We ran GGA-PBE on CrTa2O6 (Immm) and found that its largest atomic moment is 3.00 μB, its magnetisation is 0.00 T and its lead of parallel spins over the best other order is -12 meV per magnetic atom.
When MoO2 (Imm2) is calculated with GGA-PBEsol, the density is 4.99 g/cm³ and the states at Fermi level is 0.31 per eV per atom. In experiments on MoO2 (monoclinic, P21/c), the density is 6.34 g/cm³.